First-principles data

[r2SCAN+rVV10] La2(C4O4)(SO4)2·4H2O (P21/c): conduction-band density-of-states effective mass = 12 m_e, effective density of states for electrons at T = 300 K = 9.8e+20 per cm³, spacing of the two lowest CBs = 0.00 eV, effective mass of holes = 12 m_e, hole density-of-states effective mass = 7.7 m_e, Nv at 300 K = 5.4e+20 per cm³